DFT results

ClI₂Na₃ (space group P-3m1) by DFT-PBE -> electron band mass 0.33 mₑ
alpha-sodium disulfide (space group P-62m), +2% biaxial strain in the (0001) plane by HSE06@PBE -> calculated minimum direct band gap 2.768 eV